Computed values

Compound  Theory  Distance to the nearest H atom (at the easiest hop's saddle) [Å]  Height above the clean surface's outermost atom (at the easiest hop's saddle) [Å]  Bader charge (at the easiest hop's saddle) [e]  Magnitude of its Hirshfeld spin moment (at the easiest hop's saddle) [μB]
isolated Mg atom on Ru(0001) precovered with 1 ML of fcc-site H  r2SCAN+rVV10  1.86  1.19  1.22  0.25